SrFeNpO5 [C2/c, monoclinic] by HSE06 hybrid DFT -> max. abs. magnetic moment per Fe atom (within atomic spheres) 3.30 μB, max. abs. magnetic moment per Np atom (within atomic spheres) 1.09 μB
SrYNiO4 [I4mm, tetragonal] by HSE06 hybrid DFT -> max. abs. magnetic moment per Ni atom (within atomic spheres) 1.13 μB
Ag2MgNiF6 [Fm-3m, cubic] by HSE06 hybrid DFT -> max. abs. magnetic moment per Ni atom (within atomic spheres) 1.76 μB
AgCu2ThCl8 [P-1, triclinic] by HSE06 hybrid DFT -> max. abs. magnetic moment per Cu atom (within atomic spheres) 0.35 μB
FrBa2Ni2F9 [R3m, rhombohedral] by HSE06 hybrid DFT -> max. abs. magnetic moment per Ni atom (within atomic spheres) 1.75 μB
MgNiSnO4 [Imma, orthorhombic] by HSE06 hybrid DFT -> max. abs. magnetic moment per Ni atom (within atomic spheres) 1.72 μB
InTiF6 [P-1, triclinic] by HSE06 hybrid DFT -> max. abs. magnetic moment per Ti atom (within atomic spheres) 0.73 μB
CuZnAuF6 [C2/c, monoclinic] by HSE06 hybrid DFT -> max. abs. magnetic moment per Cu atom (within atomic spheres) 0.81 μB, max. abs. magnetic moment per Au atom (within atomic spheres) 0.61 μB
Ca3AcTi4O12 [Pm, monoclinic] by HSE06 hybrid DFT -> max. abs. magnetic moment per Ti atom (within atomic spheres) 0.18 μB
Co3U2O8 [Pnnm, orthorhombic] by HSE06 hybrid DFT -> max. abs. magnetic moment per Co atom (within atomic spheres) 2.58 μB, max. abs. magnetic moment per U atom (within atomic spheres) 0.87 μB
AgCoAsO4 [I-4, tetragonal] by HSE06 hybrid DFT -> max. abs. magnetic moment per Co atom (within atomic spheres) 2.54 μB
MnSc2UO8 [Cmmm, orthorhombic] by HSE06 hybrid DFT -> max. abs. magnetic moment per Mn atom (within atomic spheres) 2.64 μB
NiFe2O4 [P4122, tetragonal] by HSE06 hybrid DFT -> max. abs. magnetic moment per Fe atom (within atomic spheres) 3.99 μB, max. abs. magnetic moment per Ni atom (within atomic spheres) 1.67 μB; vs measured: NiFe2O4 (inverse spinel, Fd-3m): ordered moment 4.86 μB (for Fe, tetrahedral A site, neutron diffraction), ordered moment 2.22 μB (for Ni, octahedral B site, neutron diffraction)
Cs2PaU3O12 [R-3m, rhombohedral] by HSE06 hybrid DFT -> max. abs. magnetic moment per U atom (within atomic spheres) 0.85 μB
Ca2NpMoO6 [P21/c] by HSE06 hybrid DFT -> max. abs. magnetic moment per Np atom (within atomic spheres) 2.00 μB, max. abs. magnetic moment per Mo atom (within atomic spheres) 1.63 μB
YAg3Ti4O12 [Im-3, cubic] by HSE06 hybrid DFT -> max. abs. magnetic moment per Ag atom (within atomic spheres) 0.34 μB